First-principles data

transition-state theory on HSE06-D3(BJ)//r2SCAN+rVV10 predicts that the reaction O-WCl4* + H2O2 → O-WCl3(OOH)* + HCl (co-reactant's ligand exchange; following O-H* + WCl5 → O-WCl4* + HCl; the grafted W is bonded to one O and one OH of the surface) on α-cristobalite SiO$_2$(101) with 4.9 Q3 silanols (single Si-OH) per nm² (1.63 nm² surface cell) (remark: r2SCAN+rVV10 missed its lab check on barriers; a lower path may exist; the saddle may be that of another motion) has a log10 of the rate of crossing the barrier in s⁻¹ (from the gas at 1 Torr, per free site, 300 °C) of 3.0, a log10 of the rate of crossing the barrier in s⁻¹ (from the gas at 1 Torr, per free site, 400 °C) of 3.0, a log10 of the rate constant of crossing the barrier in s⁻¹ (from the adsorbed state, 100 °C) of -0.8, a log10 of the rate constant of crossing the barrier in s⁻¹ (from the adsorbed state, 200 °C) of 2.3, a log10 of the rate constant of crossing the barrier in s⁻¹ (from the adsorbed state, 300 °C) of 4.3 and a log10 of the rate constant of crossing the barrier in s⁻¹ (from the adsorbed state, 400 °C) of 5.8.
r2SCAN predicts that a P–vacancy defect pair ($\mathrm{P_{N}}$–$\mathrm{V_{Ga}}$) in wurtzite GaN (P6$_3$mc) (spin-polarized, total moment 1 μB at charge state 0 and 0 μB at charge state -1) (remark: the same atoms are lower as another defect; it has rearranged away from the named sites; one charge would lose its carrier to a band; such energies were too low in their lab check) has a vertical photoionization energy (electron release from charge -1) of 1.60 eV and a vertical emission energy if radiative (hole capture at charge -1) of 0.76 eV.
r2SCAN gives W substituting for Cu at the coincidence interface of Al-terminated θ-CuAl2(001) with O-terminated α-quartz SiO2(0001) (substituting for Cu 2.2 Å from the interface plane, one solute atom per 1.08 nm², matched at 3:5 surface cells, rotated by 15°, SiO2 strained by 3.5% and -0.4%) (remark: not checked against measurements; an idealized interface, with no sites tried inside the SiO2; the partner has distorted) a segregation energy from a substitutional site in bulk CuAl2 (negative if bound) of -0.21 eV.
optB88-vdW//rev-vdW-DF2 gives the reaction Ir(EtCp)(cod)* + H* → Ir(cod)* + EtCpH* on Ir(211) (EtCpH: 1-ethylcyclopentadiene, cod: 1,5-cyclooctadiene) (remark: this method puts whole depositions too far uphill; an adsorbate's ring lies on the surface, and has nearly left its metal) a reaction energy (each species adsorbed separately) of -1.52 eV.
rev-vdW-DF2//r2SCAN+rVV10 predicts that the etch step *OH + *OH → *O + H2O(g) (H2O forming from OH and a neighbouring OH; once the site has reacted with 2 HF) on bare bixbyite In$_2$O$_3$(111) slab (1.78 nm² surface cell) (remark: not checked against measurements; the initial surface may have a lower form) has an activation barrier of 1.37 eV.
r2SCAN molecular dynamics gives the recoil ejection of Hf from the surface of reconstructed bare monoclinic HfO$_2$(001) with O then replaced by S at 11.4 per nm² (kick along the outward normal to the Hf atom, which has 2 Hf-O and 5 Hf-S bonds to the surface and lies 1.36 Å below the highest atom, 1.06 nm² cell at 0 K, one trajectory after a recoil of 21.3 eV, the departing fragment being the kicked atoms with any ligands that hung on them, less any that have broken away) a rise of the departing fragment (at 89.97 fs) of 3.51 Å, a rise of the departing fragment (at 108.99 fs) of 4.02 Å, a rise of the departing fragment (at 129.56 fs) of 4.51 Å, a rise of the departing fragment (at 161.64 fs) of 5.00 Å, a rise of the departing fragment (at 260.75 fs) of 5.50 Å and a rise of the departing fragment (at 319.02 fs) of 6.03 Å.
PBEsol gives the band of the O-H stretch of hydrogen-bonded OH bonded to Si (3 modes per cell) at the reacting site before the step O-H* + HfCl4 → O-HfCl3* + HCl on (0001)-oriented β-Si$_3$N$_4$ with 6.0 OH and 6.0 NH surface species per nm² (cell area 1.5 nm²) (remark: not checked against measurements) an infrared intensity (per cell, field normal to the surface) of 57 km/mol.
HSE06-D3(BJ)//r2SCAN+rVV10 gives the etch step (*Si)2(*SiBr)SiBr + H2O(g) + H2O(g) → (*Si)2(*SiBr)Si(OH) + HBr(g) + H2O(g) (H2O replacing Br, with a second H2O as the proton's relay) on Si(100)-(2×1), with one Br on each dimer atom (1.18 nm² cell) (remark: its k-points omit Γ, so the gap may be too wide) a calculated gap of the thin slab with its surface states (before the step) of 1.93 eV, a highest occupied level of the slab (before the step, relative to vacuum) of -6.26 eV, a lowest unoccupied level of the slab (before the step, relative to vacuum) of -4.33 eV, a calculated gap of the thin slab with its surface states (after the step, with any gaseous product gone) of 1.92 eV, a highest occupied level of the slab (after the step, with any gaseous product gone, relative to vacuum) of -6.27 eV and a lowest unoccupied level of the slab (after the step, with any gaseous product gone, relative to vacuum) of -4.34 eV.
HSE06 predicts that a •N≡Ga3 center near the interface of HfO$_2$ on GaN(0001) (1.2 Å into the GaN from interface 2, the N face, (000-1), of GaN against HfO2, total charge 0, reaction: N• + H2 → N-H + H) (remark: one path at one site in one model; not checked against measurements) has a reaction energy from separated reactants to separated products of -0.13 eV.
B2GP-PLYP-D3(BJ)//ωB97X-D3(BJ) gives gaseous TiF4(CO) (name: carbonyltetrafluorotitanium) (remark: not checked against measurements) an adiabatic electron affinity (the anion is in loosely held pieces) of 1.59 eV and an anion vertical detachment energy (the anion is in loosely held pieces) of 2.68 eV.
G0W0@ωB97X-D3(BJ)//ωB97X-D3(BJ) predicts that gaseous SnCl(OEt) (name: chloro(ethoxo)tin) (remark: not checked against measurements) has a binding energy of occupied level 8 (counted from the highest, with levels of like energy grouped) of 15.8 eV, a binding energy of occupied level 9 (counted from the highest, with levels of like energy grouped) of 16.7 eV, a binding energy of occupied level 10 (counted from the highest, with levels of like energy grouped) of 20.3 eV, a binding energy of occupied level 11 (counted from the highest, with levels of like energy grouped) of 23.9 eV, a binding energy of occupied level 12 (counted from the highest, with levels of like energy grouped) of 24.1 eV and a binding energy of occupied level 13 (counted from the highest, with levels of like energy grouped) of 30.1 eV.
DD-PBE0 on HSE06 geometries predicts that a Ni-on-Hf substitution ($\mathrm{Ni_{Hf}}$) in zircon-type HfSiO$_4$ (charge -1, spin 3/2, about Cs symmetry, nucleus: O with 1 Si at 1.63 Å, 1 Ni at 2.10 Å and 1 Hf at 2.21 Å, 2.1 Å from the atom with the most spin, mean of 2 alike) has an isotropic ¹⁷O hyperfine coupling a of -27.9 MHz, an axial ¹⁷O hyperfine coupling b (A∥ = a + 2b) of -5.30 MHz and a net spin on the atom (in its Voronoi cell) of 0.086 electrons.